Computed values

| Compound | Space group | Functional | max abs(m) in Mn atomic spheres [μ_B] | max abs(m) in Mo atomic spheres [μ_B] |
|---|---|---|---|---|
| NaMn2MoF8 | Cmmm | DFT-HSE06 | 4.24 | 1.74 |